Calculated properties

Crystal  Symmetry  Case  Theory  Remark  Result
carbon bisulfide  Pbcn  P = 2 GPa  EV93  doubtful  direction-averaged hole mass mh (harmonic mean) 0.959 m_e
SnTi4SiC2  P-6m2  uniaxial strain ∥ [11-20]: -0.5%  DFT-PBEsol  -  mean density of states in a window of roughly ±0.2 eV centred on EF 0.399 states/eV per atom; elastic strain energy 0.274 meV per atom; σ (uniaxial, tension positive) -1.256 GPa
Hf3Y4  I4/mmm  +3% (001) biaxial strain  DFT-r2SCAN  -  perpendicular strain ε⊥ along the (001) normal -4.435 %
AuAgMo16  C2/m  -  DFT-r2SCAN  -  length of lattice vector a 10.03 angstrom; unit-cell edge length b 9.508 angstrom; c 6.333 angstrom; density ρ 10.68 g/cm^3; mean NN distance 2.679 angstrom; conventional unit cell angle β 108.5 deg
Hg2ZnSSe2  P3m1  P = 6 GPa  DFT-r2SCAN  -  mean density of states in a window of roughly ±0.2 eV centred on EF 0.382 states/eV per atom
AgNiPd6  P4/mmm  -  EAM (force field)  -  elastic stiffness constant C44 66.93 GPa; Poisson's ratio from the Hill-averaged bulk and shear moduli 0.379; longitudinal wave velocity of the polycrystalline aggregate 4.561 km s⁻¹; polycrystalline transverse sound velocity 2.012 km s⁻¹; Debye temperature from elastic wave velocities 276.6 K
Ca3Sr3Si10  C2  -  DFT-r2SCAN  -  mean density of states in a window of roughly ±0.4 eV centred on EF 0.339 states/eV per atom
PtFe7  Pmmm  -  PBEsol+DMFT  -  largest long-lived d-shell local moment in the paramagnetic state 2.399 μ_B; max. instantaneous d moment 2.666 μ_B
Rh5Ge  C2/m  at 6 GPa  rSCAN  -  mean density of states in a window of roughly ±0.2 eV centred on EF 1.088 states/eV per atom
Ti6TaZr  Amm2  -  HSEsol  -  mean density of states in a window of roughly ±0.2 eV centred on EF 0.594 states/eV per atom
C8H9NO  P-1  -  G0W0+BSE  -  electron–hole binding energy of the lowest direct excitonic state 1.964 eV; photon energy of the first optically allowed exciton resonance 4.984 eV; BSE refractive index at 589 nm 1.726
Mn6CAs2  P-31m  P = 10 GPa  DFT-HSE06  doubtful  atomic volume 15 A^3/atom
Ga2MnSbO8  Cmmm  P = 20 GPa  DFT-HSE06  -  net magnetic moment μ 0.2 μ_B/atom
C10H10F6IN2P  C2/m  -1.5% (100) biaxial strain, out-of-plane dimension fixed  DFT (LDA)  -  conduction-band effective mass 2.33 m_e
Hg5Se4Te  R3m  -  Stillinger-Weber (force field)  -  lowest optical phonon frequency at Γ (imaginary shown as negative) 24.30 cm-1
Al5IrTa2  C2/m  -  TASK  -  mean density of states in a window of roughly ±0.2 eV centred on EF 0.425 states/eV per atom